[MS-B86bl] Al1 In6 P5 Sb2 (space group R3m, No. 160), +1.2% biaxial strain in the (0001) plane: volume = 28.4 Å³/atom
[r2SCAN meta-GGA] Al3 Co2 Cu1 (space group I4/mmm, No. 139), +4.5% shear strain between [100] and [001]: average nearest-neighbor distance = 2.414 Å, distance from aluminum to the closest atom in its first coordination shell = 2.388 Å, first-shell Al bond distance (max.) = 2.972 Å